DFT results

Calculations on a random alloy of GeTe0.933Se0.067 (R3m) with r²SCAN+rVV10 yield a volume of 26.9 A^3/atom.
With r2SCAN, we obtain for Bi6VO12 (R-3) a volume of 14.7 A^3/atom.
Calculations on a random alloy of Lu0.5Ho1.5Ge2O7 (P41212) with r2SCAN yield a volume of 12.8 A^3/atom.
With r2SCAN, we obtain for tetragonal TiCu$_{4}$S$_{4}$ (I$\bar{4}$2m, tetragonal) a volume of 17.2 A^3/atom.
With r²SCAN+rVV10, we obtain for orthorhombic BiK$_{5}$O (Immm, orthorhombic) a volume of 33.7 A^3/atom.
Calculations on a random alloy of Ni0.75Fe0.25Ta2O6 (P42/mnm) with r²SCAN+U yield a volume of 11.4 A^3/atom.
Calculations on BiCmCl6 (C2) with r²SCAN+rVV10 yield a volume of 31.3 A^3/atom.
Calculations on AgCd2InSe4 (I-42m) with r²SCAN+rVV10 yield a volume of 28.0 A^3/atom.